Calculated properties

Compound; Case; Theory; Remark; Result
an O vacancy in amorphous InGaZnO4; 168-atom sample no. 1, Fermi level at the conduction band minimum, against ½O2; hybrid DFT (HSE06); "a learned potential made the glass; not checked against measurements; the highest saddle's energy is only estimated"; lowest formation energy plus long-range migration barrier (charge +2) 3.61 eV
interstitial hydrogen in amorphous indium gallium zinc oxide (In:Ga:Zn = 5:1:6); mean over samples, Fermi level at the conduction band minimum, against ½H2; HSE06 (relaxed in HSE06); "a learned potential made the glass; the activation energy is too high, to judge by measurements"; lowest formation energy plus long-range migration barrier (charge +1) 0.02 eV
an O vacancy in amorphous In-Zn oxide (In:Zn = 2:1); 168-atom sample no. 4, Fermi level at the conduction band minimum, against ½O2; hybrid DFT (HSE06); "a learned potential made the glass; not checked against measurements"; lowest formation energy plus long-range migration barrier (charge +2) 2.37 eV
interstitial H in amorphous In-Zn-O with an In/Zn atomic ratio of 1/2; 156-atom sample no. 3, Fermi level at the conduction band minimum, against ½H2; HSE06 (relaxed in HSE06); "a learned potential made the glass; the activation energy is too high, to judge by measurements"; lowest formation energy plus long-range migration barrier (charge +1) 0.10 eV
oxygen vacancy in amorphous indium–gallium–zinc oxide (In:Ga:Zn atomic ratio 10:1:1); 177-atom sample no. 4, Fermi level at the conduction band minimum, against ½O2; DFT (r2SCAN); "a learned potential made the glass; not checked against measurements; a lower path may be missing"; lowest formation energy plus long-range migration barrier (charge +2) 2.25 eV
amorphous Ga₂O₃ with an O vacancy; 180-atom sample no. 3, Fermi level at the conduction band minimum, against ½O2; HSE06 (relaxed in HSE06); "a learned potential made the glass; not checked against measurements"; lowest formation energy plus long-range migration barrier (charge +2) 5.12 eV
interstitial H in amorphous In-Ga-Zn oxide (In:Ga:Zn = 1:3:2); 168-atom sample no. 4, Fermi level at the conduction band minimum, against ½H2; DD-PBE0; "a learned potential made the glass; the activation energy is too high, to judge by measurements"; lowest formation energy plus long-range migration barrier (charge +1) 1.05 eV
interstitial H in amorphous In-Ga-Zn oxide (In:Ga:Zn = 4:2:3); mean over samples, Fermi level at the conduction band minimum, against ½H2; DD-PBE0; "a learned potential made the glass; the activation energy is too high, to judge by measurements"; lowest formation energy plus long-range migration barrier (charge +1) 0.54 eV
an O vacancy in amorphous In-Ga-Zn oxide (In:Ga:Zn = 1:4:1); 174-atom sample no. 7, Fermi level at the conduction band minimum, against ½O2; hybrid DFT (HSE06); "a learned potential made the glass; not checked against measurements"; lowest formation energy plus long-range migration barrier (charge +2) 4.61 eV
oxygen vacancy in amorphous indium–gallium–zinc oxide (In:Ga:Zn atomic ratio 2:1:1); 171-atom sample no. 5, Fermi level at the conduction band minimum, against ½O2; DD-PBE0; "a learned potential made the glass; not checked against measurements"; lowest formation energy plus long-range migration barrier (charge +2) 4.12 eV
interstitial H in amorphous In-Ga-O with an In/Ga atomic ratio of 1/5; 180-atom sample no. 5, Fermi level at the conduction band minimum, against ½H2; DFT (r2SCAN); "a learned potential made the glass; the activation energy is too high, to judge by measurements"; lowest formation energy plus long-range migration barrier (charge +1) 0.65 eV
interstitial H in amorphous In-Ga-Zn oxide (In:Ga:Zn = 2:1:2); 161-atom sample no. 2, Fermi level at the conduction band minimum, against ½H2; hybrid DFT (HSE06); "a learned potential made the glass; the activation energy is too high, to judge by measurements"; lowest formation energy plus long-range migration barrier (charge +1) 0.19 eV
interstitial hydrogen in amorphous indium gallium zinc oxide (In:Ga:Zn = 3:2:1); 174-atom sample no. 1, Fermi level at the conduction band minimum, against ½H2; HSE06 (relaxed in HSE06); "a learned potential made the glass; the activation energy is too high, to judge by measurements"; lowest formation energy plus long-range migration barrier (charge +1) 0.19 eV
oxygen vacancy in amorphous indium–gallium–zinc oxide (In:Ga:Zn atomic ratio 1:3:6); 154-atom sample no. 1, Fermi level at the conduction band minimum, against ½O2; HSE06 (relaxed in HSE06); "a learned potential made the glass; not checked against measurements"; lowest formation energy plus long-range migration barrier (charge +2) 4.65 eV
H interstitial in amorphous In₂O₃; 180-atom sample no. 2, Fermi level at the conduction band minimum, against ½H2; HISS; "a learned potential made the glass; the activation energy is too high, to judge by measurements"; lowest formation energy plus long-range migration barrier (charge +1) 0.01 eV
interstitial hydrogen in amorphous indium gallium zinc oxide (In:Ga:Zn = 1:1:4); 156-atom sample no. 6, Fermi level at the conduction band minimum, against ½H2; HISS; "a learned potential made the glass; the activation energy is too high, to judge by measurements"; lowest formation energy plus long-range migration barrier (charge +1) 0.64 eV